## amorphous In-Ga-Zn oxide (In:Ga:Zn = 10:1:1), In atom (bonded to 6 O; 3.81 Å from the defect) at interstitial H (charge -1; as a hydroxyl; nearest metals In at 2.6 Å, Ga at 2.7 Å, In at 2.7 Å, In at 2.7 Å and In at 2.8 Å)
DFT (r2SCAN) results
remark: not checked against measurements; a learned potential made the glass; it may ionize in a larger cell; metals trap two of the electrons, and in HSE06 such forms are almost never as stable as charge +1; without the cell's charged background, about 0.2 eV higher per unit of positive charge; with the core hole its sign may differ
In 1s binding energy shift in the initial-state approximation, relative to the In mean in the pristine film: 0.03 eV
In 1s BE shift (initial state only, same atom, defective minus pristine): 0.04 eV

## MnCl2(10-14), reaction Mn(acac)2* → Mn vacancy + Mn(acac)2(g) at a top Mn atom (originally bonded to 5 Cl), 1.58 nm² cell
rev-vdW-DF2//r2SCAN+rVV10 results
remark: not checked against measurements
energy required for desorption of the etch product: 1.87 eV